Simulation summary

| crystal | symmetry | functional | result |
|---|---|---|---|
| C16H14CoN8 | #14 | HSE | calculated least direct gap 3.64 eV |
| CaCuAl3 | I4mm | r²SCAN | resistivity times mean free path along worst axis 12.5 ×10⁻¹⁶ Ω m² |
| CuBi2F11 | #2 | r²SCAN | calculated band gap 0.00 eV |
| TcK2Br6 | #225 | r2SCAN+rVV10 | electron density of states mass 2.5 m_e; effective density of conduction states at 300 K 9.9e+19 per cm³; distance to the next conduction band of its spin 0.16 eV; hole mass 1.7 m_e; hole density of states mass 4.1 m_e; effective density of valence states at 300 K 2.1e+20 per cm³ |
| ZnCuZr4 | #97 | r²SCAN | states at the Fermi level 1.20 per eV per atom |
| C15H24N2O4 | #1 | r2SCAN+rVV10 | electrons per atom (filled shells, C 2p) 2.8; band centre from the valence band top (filled shells, C 2p) -4.37 eV; electrons per atom (filled shells, H 1s) 0.6; band centre from the valence band top (filled shells, H 1s) -5.17 eV; electrons per atom (filled shells, O 2p) 4.7; band centre from the valence band top (filled shells, O 2p) -2.60 eV |
| Ga2Pd8Ge | #12 | r²SCAN | states at the Fermi level per eV per atom of its element (Pd 4d) 0.24; states at the Fermi level per eV per atom of its element (Ga 4s) 0.083; states at the Fermi level per eV per atom of its element (Ga 4p) 0.34; states at the Fermi level per eV per atom of its element (Ge 4s) 0.079; states at the Fermi level per eV per atom of its element (Ge 4p) 0.42 |
| SnUF6 | #13 | r2SCAN+rVV10 | mean electron effective mass 32.00 m_e |